Calculations on Ga4CO4 [#82] with SCAN+rVV10 yield a formation enthalpy of -1.48 eV per atom.